First-principles data

When ordered Si2.5Ge0.5N4 (space group Pm) (+1.5% (001) biaxial strain) is calculated with GFN1-xTB (tight binding), the CBM effective mass is 0.96 m_0. When FeGa6Ge6Tb4 (space group Im-3m) is calculated with DFT (PBE), the ΔH_f is -0.5 eV per atom.